Calculated properties

Ba2 Co1 Ni1 Sb2 [P-6m2] by PBEsol → net spin moment 0.25 μ_B/atom
Co1 Ru1 Sc10 [P-1] by PBEsol → net spin moment 0.02 μ_B/atom